GaGeBi2 (Pm)
functional: r2SCAN+rVV10
ρ: 7.66 g cm⁻³
formation energy with respect to competing phases: 51 meV per atom
cohesive energy: 3.00 eV atom⁻¹
DOS(EF): 0.10 per eV per atom

TiMnRu₂ (Fm3̄m)
functional: DFT (r2SCAN)
formation energy per atom: -0.45 eV atom⁻¹

W2Al4Si (C2/m)
functional: DFT (r2SCAN)
formation energy with respect to competing phases: 25 meV per atom

Fe₁₈C₅ (P312)
functional: DFT (r2SCAN)
computed electronic band gap: 0.00 eV

Co₂IrO₄ (Imma)
functional: r2SCAN+U
ρ: 8.01 g cm⁻³
formation energy with respect to competing phases: 63 meV per atom
DOS(EF): 0.11 per eV per atom

RbPbCl₃ (P4/nmm)
functional: r2SCAN+rVV10
computed electronic band gap: 3.89 eV

Zr₄C₃ (C2/m)
functional: DFT (r2SCAN)
magnetization M: 0.00 μB per atom

Mn2GaN (P63/mmc), double counting: following, bands: r2scan, kelvin: 600
functional: r2SCAN+DMFT at 600 K, paramagnetic
DMFT gap in the paramagnetic phase: 0.0 eV
maximum single-axis long-lived local moment of the paramagnetic phase from DMFT: 1.25 Bohr magnetons
largest DMFT instantaneous local moment m_inst along the spin quantisation axis: 2.30 Bohr magnetons

LiPt₂Al (P2₁)
functional: DFT (r2SCAN)
formation energy per atom: -0.84 eV atom⁻¹

CoTe (C2/m), double counting: fixed, bands: r2scan, kelvin: 600
functional: r2SCAN+DMFT at 600 K with a fixed double counting, paramagnetic
DMFT gap in the paramagnetic phase: 0.0 eV
DMFT mass enhancement: 1.50
DMFT electronic specific heat coefficient per formula unit: 10.0 mJ/(mol K²)
maximum single-axis long-lived local moment of the paramagnetic phase from DMFT: 0.36 Bohr magnetons
largest DMFT instantaneous local moment m_inst along the spin quantisation axis: 1.51 Bohr magnetons

Y2PtO5 (Pbam)
functional: r2SCAN+rVV10
atomic volume: 11.3 Å3/atom

TiV (Pm-3m)
functional: DFT-PBEsol
atomic volume: 15.0 Å3/atom